Calculated properties

compound	symmetry	case	theory	remark	result
H at an interstitial site in amorphous In-W oxide (In:W = 5:1 at. ratio)	-	165-atom model no. 2	DD-PBE0 + transition-state theory with r²SCAN prefactors	a learned potential made the glass; the activation energy is too high, to judge by measurements on In-Ga-Zn oxides	E_a of defect diffusion in charge state +1, 100–400 °C 1.66 eV; Arrhenius pre-exponential of the diffusivity as log10(D_0 in cm²/s), q = +1, T = 100–400 °C -1.1
AlGaSSe2 monolayer of the α-In2Se3 structure type, stacked Se-Al-S-Ga-Se upward from the bottom	-	polarization-flipped form with the fourfold metal on top, at the lattice of the polar form with the fourfold metal at the bottom	r²SCAN+rVV10	not checked against measurements; the polar form has no barrier to reversal	vacuum-aligned VBM at Γ (upper-side vacuum) -4.962 eV; energy of the conduction band bottom at the zone centre with the top-side vacuum level set to zero -3.199 eV
reaction SiH3Cl* → SiH3* + Cl* on Si-terminated MnP-type RhSi(011) (axes b < a < c) precovered with 4.4 CH2CHCH2 per nm²	-	supercell area of 1.58 nm²	harmonic transition-state theory on optB88-vdW//rev-vdW-DF2	the same calculation in rev-vdW-DF2 missed its lab check on clean surfaces' barriers; an adsorbed state may be short-lived; the layer rearranges into a higher form than its reference, and a lower one may exist; the path may rise further; only an estimate, as no saddle converged	log10 k_fwd (s⁻¹) at 200 °C -3.6; log10 k_fwd (s⁻¹) at 300 °C -1.0; log10 k_fwd (s⁻¹) at 400 °C 0.9
H interstitial near the Al2O3–Ge(001) interface	-	0.5 Å into the amorphous Al2O3 from interface 2, the lower (001) face of Ge against Al2O3, bonded to 1 O at charge +1, bonded to 1 O at charge -1	HISS	one site in one model; the H stays a proton, with its electrons on the stack's own atoms; not converged with the cell's size; the same calculation in HSE06 missed its lab check	+1/-1 CTL with respect to the VBM of Ge 0.89 eV
the gas-phase ligand exchange SiHCl3 + SiF4 → SiHCl2F + SiClF3	-	-	ωB97M-V//ωB97X-D3(BJ)	not checked against measurements	enthalpy of activation at 298 K (singlet pathway, from separated reactants) 155.6 kJ/mol
the reaction AlH3(N(CH3)3)* → AlH2(N(CH3)3)* + H* on Al-terminated Al3Ta(110) precovered with 8.6 CH3O per nm²	-	1.4 nm² cell	harmonic transition-state theory on optB88-vdW//rev-vdW-DF2	the same calculation in rev-vdW-DF2 missed its lab check on clean surfaces' barriers; an adsorbed state may be short-lived; it may split as it lands; the layer has a lower arrangement that the search missed; the surface itself rearranges; the layer rearranges into a higher form than its reference, and a lower one may exist; only an estimate, as no saddle converged; may be too fast, as any rise to the separated fragments isn't counted	log10 k_fwd (s⁻¹) at 200 °C 5.1; log10 k_fwd (s⁻¹) at 300 °C 6.0; log10 k_fwd (s⁻¹) at 400 °C 6.5
Al vacancy near the interface of pseudomorphic Al0.25Ga0.75N on GaN(0001)	-	Al0.25Ga0.75N side, 4.2 Å from interface 1, adjacent GaN (0001) with Ga polarity, 4 N bonded site	HSE	one site in one model; a metastable level; the defect moves or rebonds away from this site; a broken-symmetry spin state; this method missed its lab check; includes rebonding	vertical transition level relative to the valence band maximum of GaN, q = +2 → +1 2.03 eV; reorganization energy in the final charge state, q = +2 → +1 0.96 eV; ΔQ between the relaxed geometries of charge states +2 and +1 12.1 amu^½ Å
gaseous SiMe2(NiPr2)	-	name: (diisopropylamido)dimethylsilicon	G0W0@ωB97X-D3(BJ)//ωB97X-D3(BJ)	not checked against measurements	binding energy of the occupied level numbered 1 from the HOMO, degenerate sets counted once 6.5 eV; binding energy of the occupied level numbered 2 from the HOMO, degenerate sets counted once 8.4 eV; binding energy of the occupied level numbered 3 from the HOMO, degenerate sets counted once 9.1 eV; binding energy of the occupied level numbered 4 from the HOMO, degenerate sets counted once 10.7 eV; binding energy of the occupied level numbered 5 from the HOMO, degenerate sets counted once 10.9 eV; binding energy of the occupied level numbered 6 from the HOMO, degenerate sets counted once 11.1 eV
Al7BN8	Cm	tungsten replacing boron (W_{B}), chemically ordered alloy	DD-RSH-CAM	-	shortest W–N bond length, q = +3 1.86 angstrom; displacement of W from the lattice site in charge state +3 0.12 angstrom; shortest W–N bond length, q = +2 1.89 angstrom; displacement of W from the lattice site in charge state +2 0.21 angstrom; shortest W–N bond length, q = +1 1.99 angstrom; displacement of W from the lattice site in charge state +1 0.29 angstrom
amorphous In-Ga-Zn oxide (In:Ga:Zn = 3:1:2)	-	O atom (bonded to 2 In and 2 Zn; 3.08 Å from the defect) at interstitial H (charge -1; as H on metal; nearest metals Zn at 1.7 Å, In at 1.9 Å, In at 2.2 Å, In at 2.8 Å and In at 3.2 Å)	r²SCAN	not checked against measurements; a learned potential made the glass; usually not the lowest form at this charge; without the cell's charged background, about 0.2 eV higher per unit of positive charge; with the core hole its sign may differ	initial-state O 1s binding energy relative to the average for oxygen in the defect-free film -0.14 eV; O 1s binding energy shift in the initial-state approximation, relative to the same atom without the defect 0.34 eV
alpha-cristobalite SiO2 (101) surface carrying 4.9 × 10¹⁴ single silanols/cm²	-	band of the Si-O stretch of OH bonded to Si (mixed with the motion of the slab's own bonds; bend of OH bonded to Si; the higher in wavenumber of 2 such; 6 modes per cell) at the reacting site after the step Hf-O-H* + HfCl4 → Hf-O-HfCl3* + HCl (earlier: HfCl4 binds at O-H and loses Cl as HCl, then H2O replaces the grafted group's Cl with OH, releasing HCl (three times)), 1.6 nm² surface cell	r²SCAN+rVV10	such values missed their lab check in r2SCAN+rVV10; the product may have lower forms	ν̃_harm of the band's lowest-wavenumber component 951 1/cm; ω_harm (highest mode of the band) 997 1/cm
Ir(cod)Cp adsorbed on Ir(111) precovered with 7.4 O per nm²	-	1.61 nm² cell, cod: 1,5-cyclooctadiene	optB88-vdW//rev-vdW-DF2	the same calculation in rev-vdW-DF2 missed its lab check on clean surfaces	formation energy (against Ir(cod)Cp(g)) -1.67 eV; change in E_ads with respect to the pristine surface (positive = less strongly bound) -0.38 eV
amorphous indium gallium zinc oxide with an atomic ratio of In:Ga:Zn = 2:3:1	-	O atom (bonded to 2 In and 1 Ga; 3.45 Å from the defect) at interstitial H (charge +1; as a hydroxyl; nearest metals Zn at 2.5 Å, Ga at 2.6 Å, In at 2.6 Å, In at 2.7 Å and In at 2.7 Å)	r²SCAN	not checked against measurements; a learned potential made the glass; without the cell's charged background, about 0.2 eV higher per unit of positive charge; with the core hole its sign may differ	initial-state O 1s binding energy relative to the average for oxygen in the defect-free film 0.06 eV; O 1s binding energy shift in the initial-state approximation, relative to the same atom without the defect 0.41 eV
the gas-phase ligand exchange Ta(CH3O)2(CH3)3 + Al(CH3)3 → Ta(CH3O)(CH3)4 + Al(CH3O)(CH3)2	-	-	transition-state theory with Eckart tunneling on PW6B95-D3(BJ)//ωB97X-D3(BJ)	not checked against measurements	log10(k_∞/cm³ molecule⁻¹ s⁻¹) at 100 °C -18.0; log10(k_∞/cm³ molecule⁻¹ s⁻¹) at 200 °C -16.9; log10(k_∞/cm³ molecule⁻¹ s⁻¹) at 300 °C -16.4; log10(k_∞/cm³ molecule⁻¹ s⁻¹) at 400 °C -16.0
Al7GaN8	Cm	palladium replacing gallium (Pd_{Ga}), ordered alloy, at the chemical-potential limit that minimizes the defect formation energy, μ_Pd = -1.05 eV and μ_Ga = -0.27 eV referenced to the elements	r²SCAN with HSE06 band edges	not checked against measurements	formation energy at the VBM for charge state +2 4.38 eV; formation energy at the VBM for charge state +1 4.87 eV; formation energy at the VBM for charge state 0 6.21 eV; formation energy at the VBM for charge state -1 8.97 eV; formation energy at the VBM for charge state -2 12.68 eV; formation energy (E_F = E_g/2) 6.21 eV
amorphous In-Ga-Zn oxide (In:Ga:Zn = 4:1:1)	-	O atom (bonded to 2 In, 1 Ga and 1 Zn; 3.67 Å from the defect) at an O vacancy (charge 0; the missing O was bonded to 2 In and 1 Ga; nearest metals Ga at 1.6 Å, In at 1.8 Å, In at 2.5 Å, In at 3.3 Å and In at 3.5 Å)	r²SCAN	such values missed their lab check; a learned potential made the glass	C_Q(¹⁷O) -2.01 MHz; η (EFG) 0.71
alpha-AlF3 (01-12), 5-fold coordinated site	-	reaction Al(CF3COO)* + F* + CF3COOH(g) → Al(CF3COO)2* + HF(g) at a top Al atom (originally bonded to 5 F), 1.92 nm² supercell	ωB97M-V//r²SCAN+rVV10	not checked against measurements; a state may be metastable	energy of reaction for ligand uptake 0.19 eV
clean 2×2-reconstructed AlN(0001) with aluminum adatoms	-	neutral P atom on N's site, cell area 1.00 nm²	r²SCAN+rVV10	-	change in the cell's outward dipole (with P in the second atomic layer, from the slab with P in the sixth atomic layer) 0.09 e Å
the reaction Al(CH3)2Cl2* + Cu* → Al(CH3)Cl2* + Cu(CH3)* on Al/Cu-terminated η2-CuAl(001) (axes b < c < a)	-	-	harmonic transition-state theory on r²SCAN+rVV10//rev-vdW-DF2	the same calculation in rev-vdW-DF2 missed its lab check on barriers; the saddle is only one stage's, and another may be higher; DFT didn't follow the whole path	log10 k_fwd (s⁻¹ per site, unit coverages) at 200 °C 6.5; log10 k_fwd (s⁻¹ per site, unit coverages) at 300 °C 7.5; log10 k_fwd (s⁻¹ per site, unit coverages) at 400 °C 8.2; log10 of the site-normalized backward rate constant in s⁻¹ at unit coverages, 300 °C 0.3
third transition state in the aqueous cleavage of the Ga-O bond of Ga(OH)2(H2O)-OSn(OH)3 (a cluster model of an oxide of In, Ga, Zn or Sn, such as IGZO or ITO) by HF2⁻	-	3 further explicit waters, etchant at 1 mol/L, a path on which the metal first binds the new group; at this point: Ga-O breaks	B3LYP-D4/C-PCM	-	Ga–O distance to the leaving group 2.715 angstrom; imaginary frequency (absolute value) 65 1/cm
gaseous InMe2I	-	name: iododimethylindium	binary-encounter-Bethe (BEB) theory on G0W0 levels//ωB97X-D3(BJ)	not checked against measurements	electron-impact ionization rate constant (Maxwellian EEDF, T_e = 2 eV) 8.4e-16 m³/s; electron-impact ionization rate constant (Maxwellian EEDF, T_e = 3 eV) 5.7e-15 m³/s; electron-impact ionization rate constant (Maxwellian EEDF, T_e = 5 eV) 3.1e-14 m³/s; electron-impact ionization rate constant (Maxwellian EEDF, T_e = 10 eV) 1.4e-13 m³/s
O_i near the a-HfO2/a-SiO2 interface	-	5.3 Å from interface 1 in a-HfO2, bonded to 2 O for q = +2 and to 3 Hf for q = -2	HISS	one site in one model; shallow levels aren't counted; the defect moves or rebonds away from this site	thermodynamically stable charge state with E_F at the valence band maximum of amorphous HfO2 2 e; most stable charge state when E_F lies at the CBM of a-HfO2 -2 e
amorphous In-Ga-Zn oxide (In:Ga:Zn = 1:3:2)	-	O atom (bonded to 1 In and 2 Zn; 2.77 Å from the defect) at an O vacancy (charge +2; the missing O was bonded to 2 In, 1 Ga and 1 Zn; nearest metals Zn at 2.2 Å, In at 2.3 Å, In at 2.3 Å, Ga at 2.9 Å and Ga at 3.2 Å)	r²SCAN	such values missed their lab check; a learned potential made the glass	C_Q(¹⁷O) 3.24 MHz; η (EFG) 0.81
post-reaction complex of the gas-phase ligand exchange InCl3 + Al(N(CH3)2)3 → In(N(CH3)2)Cl2 + Al(N(CH3)2)2Cl	-	S = 0	ωB97M-V//ωB97X-D3(BJ)	not checked against measurements	enthalpy relative to the separated reactants at 298 K -245.6 kJ/mol
fluorinated bixbyite In2O3(111), with 3.4 F per nm²	-	reaction In(CH3COO)3* → In vacancy + In(CH3COO)3(g) at a top In atom (originally bonded to 3 O and 3 F), 1.78 nm² cell	r²SCAN+rVV10	not checked against measurements; a state may be metastable	energy to desorb the etch product 5.50 eV
amorphous phase of LaAlO3	-	reaction La-O + CH3OH → La-OCH3 + H-O of one molecule with one La-O bond, one reaction site selected for a low transition state, bond length 2.45 Å, 7 O on the attacked La, 1 Al and 2 La on the leaving O, angles to that bond at O of 96° and 122°	r²SCAN+rVV10	this method missed its lab check on reaction energies; a learned potential made the glass; other bonds change too; the search is unsure in glasses with a metal; the molecule falls apart with no barrier; the attacked bond doesn't fully break; includes a lasting rearrangement of the glass	reaction free energy ΔG (T = 25 °C, p = 1 bar for each gas) 0.44 eV; reaction free energy ΔG (T = 400 °C, p = 1 bar for each gas) 1.19 eV; reaction free energy ΔG (T = 900 °C, p = 1 bar for each gas) 2.16 eV
reaction Rh(CH2CHCHCH2)(Cp)* + O* → Rh(Cp)* + CH2CHCH(CH2)O* on Rh(100)	-	-	r²SCAN+rVV10//rev-vdW-DF2	the same calculation in rev-vdW-DF2 missed its lab check; an adsorbate's ring lies on the surface, and has nearly left its metal; the saddle is only one stage's, and another may be higher; a lower path, on which other bonds change too, may exist; DFT didn't follow the whole path	transition-state energy relative to the separately adsorbed reactants 2.70 eV
HZO	P2_1	silver replacing hafnium (Ag_{Hf}), chemically ordered alloy	DD-RSH-CAM	-	zero-phonon line energy E_ZPL for capture of an electron by the defect with charge -2 3.44 eV; reorganization energy for electron capture by the q = -2 defect 1.23 eV; average phonon energy ⟨ħω⟩ for electron trapping at a defect of charge -2 68 meV; lower bound on the Huang–Rhys factor S for electron capture in charge state -2 18.1; classical electron capture barrier for charge state -2 1.00 eV; PL peak position for radiative electron capture by the -2 charge state 2.21 eV
clean β-Si3N4(0001) slab	-	surface N atom (bonded to 2 Si, and to Si of the adsorbate; 0.2 Å below the adsorbate-free surface's top heavy atom; N-Si 1.76 Å, N-adsorbate Si 1.70 Å) beside reacted Si2H6 (split into SiH2 (on N and Si), H (on Si) and SiH3 (on N and Si)), θ = 0.67 nm⁻²	HSE06 ΔSCF on r²SCAN+rVV10 geometries	its lab check passed, but had no case like this; the surface is metastable, as it has a lower form; other products may be lower	binding energy E_b of the nitrogen 1s level with respect to the vacuum level of the surface without adsorbates (calibrated to one measured line) 403.59 eV; N 1s BE shift from the substrate signal 0.93 eV
gas-phase protolysis Ru(C2H5)Cp(CO)2 + CH3CH2OH → Ru(CH3CH2O)Cp(CO)2 + C2H6	-	-	ωB97X-D3(BJ)	-	ΔS_rxn at 298 K and 1 bar -20.7 J/(mol K); vibrational zero-point term in Δ_rH -3.6 kJ/mol
4H-silicon carbide	-	interstitial silver (Ag_{i}), 4H polytype, charge 0, spin 1/2, about Cs symmetry, nucleus: C with 4 Si at 1.87 to 1.96 Å and 1 Ag at 2.30 Å, 1.96 Å from the atom with the most spin, mean of 2 alike	r²SCAN on HSE06 geometries	this charge is never the stable one; in a test radical the isotropic part was over 25% off the all-electron value	¹³C isotropic hyperfine parameter a_iso 31.6 MHz; anisotropic ¹³C HFC A_aniso (A∥ = A_iso + 2A_aniso) 3.62 MHz
alpha-Al2O3	R-3c	Pb on Al's site, in its lowest form at each charge	DD-r²SCAN	not checked against measurements	charge-state transition level (0/-) referenced to the VBM 5.54 eV; rate of change with pressure of E_T − E_V for the (0/-1) level 25 meV/GPa; pressure coefficient of E_C − ε(0/-1) 25 meV/GPa